Calculated properties

When Dy3NSe3 (Pnma) is calculated with r²SCAN, the Pugh's ductility index (B/G) is 2.02, the longitudinal acoustic velocity is 3.78 km s⁻¹, the shear wave velocity is 2.07 km s⁻¹, the average acoustic velocity is 2.31 km s⁻¹, the Debye temperature θD is 241 K and the κL,min is 0.54 W/mK. When MgTi2O4 (I4_1/a) is calculated with r²SCAN+U, the Pugh's ductility index (B/G) is 2.48, the longitudinal acoustic velocity is 8.03 km s⁻¹, the shear wave velocity is 4.11 km s⁻¹, the average acoustic velocity is 4.61 km s⁻¹, the Debye temperature θD is 612 K and the κL,min is 1.8 W/mK.